DFT results

Ag4CaAs2 (#166)
functional: r2SCAN+D3(BJ)
density of states N(E) averaged over approximately E_F ± 0.2 eV: 0.094 states/eV per atom

LiZrCu4 (#216)
functional: LDA
density of states N(E) averaged over approximately E_F ± 0.2 eV: 0.593 states/eV per atom

Ti4NiCu (#123)
functional: GGA-PBEsol
density of states N(E) averaged over approximately E_F ± 0.2 eV: 0.629 states/eV per atom
modulus of rigidity (Hill average): 61.05 GPa
Hill Young's modulus E_H: 160.6 GPa
c11: 232.5 GPa
c12: 82.79 GPa
c13: 125.0 GPa

V5Ag (#65)
functional: r²SCAN
density of states N(E) averaged over approximately E_F ± 0.2 eV: 0.887 states/eV per atom
Drude plasma energy ħω_p averaged over directions: 3.867 eV
mean ρ_0 × λ over crystal directions: 10.96 10⁻¹⁶ Ω m²

AgRuGa (#47)
functional: GGA-PBEsol
density of states N(E) averaged over approximately E_F ± 0.2 eV: 0.555 states/eV per atom
modulus of rigidity (Hill average): 49.18 GPa
Hill Young's modulus E_H: 131.1 GPa
Drude plasma energy ħω_p averaged over directions: 5.654 eV
mean ρ_0 × λ over crystal directions: 10.96 10⁻¹⁶ Ω m²
Poisson's ratio from the Hill-averaged bulk and shear moduli: 0.333

Zr3ON (R32)
functional: r²SCAN
density of states N(E) averaged over approximately E_F ± 0.2 eV: 0.406 states/eV per atom

W3Al2 (#127), on the lattice of Ta3Al2
functional: HISS+SOC
density of states N(E) averaged over approximately E_F ± 0.2 eV: 0.563 states/eV per atom

NbPt2 (Immm), +0.8% biaxial strain in the (001) plane
functional: r²SCAN
density of states N(E) averaged over approximately E_F ± 0.2 eV: 0.547 states/eV per atom
average electron speed at the Fermi level: 6.239 10⁵ m/s
strain energy: 3.086 meV/atom
average in-plane normal stress (+ tensile, − compressive): 3.760 GPa

BaIrSiO6 (#149)
functional: LDA
density of states N(E) averaged over approximately E_F ± 0.2 eV: 0.761 states/eV per atom
spin polarisation near the Fermi level: 3.09 %
maximum site-projected spin moment: 0.082 μ_B

NbTa2W3 (#10)
functional: AM05
density of states N(E) averaged over approximately E_F ± 0.2 eV: 0.758 states/eV per atom

ScNbRh4 (#216)
functional: HSE
density of states N(E) averaged over approximately E_F ± 0.2 eV: 0.877 states/eV per atom
modulus of rigidity (Hill average): 94.94 GPa
Hill Young's modulus E_H: 249.9 GPa
c11: 323.7 GPa
c12: 177.9 GPa
c44: 113.3 GPa

HfPdGa (P-6m2)
functional: r²SCAN
density of states N(E) averaged over approximately E_F ± 0.2 eV: 0.604 states/eV per atom
average electron speed at the Fermi level: 4.689 10⁵ m/s

Ag2Au (#139), +2% biaxial strain in the (001) plane
functional: SCAN
density of states N(E) averaged over approximately E_F ± 0.2 eV: 0.262 states/eV per atom
average electron speed at the Fermi level: 12.26 10⁵ m/s
strain energy: 3.178 meV/atom
average in-plane normal stress (+ tensile, − compressive): 1.515 GPa

B20 NiSi (#198), -2% biaxial strain in the (001) plane
functional: SCAN+rVV10
density of states N(E) averaged over approximately E_F ± 0.2 eV: 0.289 states/eV per atom
strain energy: 6.572 meV/atom
average in-plane normal stress (+ tensile, − compressive): -4.001 GPa

Sc3SeTe2 (#71)
functional: AM05
density of states N(E) averaged over approximately E_F ± 0.2 eV: 0.643 states/eV per atom

NaRhF6 (#148)
functional: PBEsol+SOC
density of states N(E) averaged over approximately E_F ± 0.2 eV: 0.785 states/eV per atom
maximum site-projected spin moment: 1.146 μ_B
maximum absolute m_orb over all atomic sites: 0.280 μ_B

Co2CrSe4 (P-42m)
functional: rVV10
density of states N(E) averaged over approximately E_F ± 0.2 eV: 0.789 states/eV per atom
spin polarisation near the Fermi level: 56.75 %
modulus of rigidity (Hill average): 11.32 GPa
Hill Young's modulus E_H: 30.26 GPa
c11: 81.52 GPa
c12: 9.89 GPa

TiNb2Ru5Al2 (P4/mmm)
functional: HSE
density of states N(E) averaged over approximately E_F ± 0.2 eV: 0.209 states/eV per atom

Ru2Si (#225)
functional: GGA-PBEsol
density of states N(E) averaged over approximately E_F ± 0.2 eV: 1.104 states/eV per atom
average electron speed at the Fermi level: 4.988 10⁵ m/s

MgNi2P2 (#139)
functional: GGA-PBEsol
density of states N(E) averaged over approximately E_F ± 0.2 eV: 0.413 states/eV per atom
modulus of rigidity (Hill average): 44.17 GPa
Hill Young's modulus E_H: 120.5 GPa
c11: 226.9 GPa
c12: 77.77 GPa
c13: 115.7 GPa

ZrVSn (#139)
functional: GGA-PBEsol
density of states N(E) averaged over approximately E_F ± 0.2 eV: 0.638 states/eV per atom
modulus of rigidity (Hill average): 49.80 GPa
Hill Young's modulus E_H: 132.9 GPa
c11: 152.1 GPa
c12: 128.0 GPa
c13: 109.5 GPa

W2MoC2Si (#8)
functional: r2SCAN+D3(BJ)
density of states N(E) averaged over approximately E_F ± 0.2 eV: 0.230 states/eV per atom

Ta3Mo5 (#69)
functional: WC
density of states N(E) averaged over approximately E_F ± 0.2 eV: 0.505 states/eV per atom

CoGaGe (#216)
functional: rSCAN
density of states N(E) averaged over approximately E_F ± 0.2 eV: 0.614 states/eV per atom
average electron speed at the Fermi level: 6.206 10⁵ m/s